Calculated properties

[ωB97M-V//ωB97X-D3(BJ)] gas-phase dissociation Co(MeCp)(C4H6) → Co(C4H6) + MeCp, ligand: butadiene (remark: not checked against measurements; the double hybrid and the other functionals disagree; a ground state's spin is unsure): energy required to break the bond at T = 0 K = 3.84 eV